{"compound": "h-BN", "space_group": "P6_3/mmc", "system": "(0001) biaxial strain, ε_∥ = +2.4%, ε_⊥ = 0", "method": "r²SCAN+rVV10", "strain energy per atom [meV per atom]": 33.16, "avg. in-plane stress (+ = tension) [GPa]": 24.32}
{"compound": "GaAlP2", "space_group": "P-4m2", "system": "ε = +3% along [100], all other strain components zero", "method": "PET-OMat-S (machine-learned potential)", "strain energy per atom [meV per atom]": 8.392, "longitudinal stress in uniaxial tension (+) or compression (−) [GPa]": 4.195}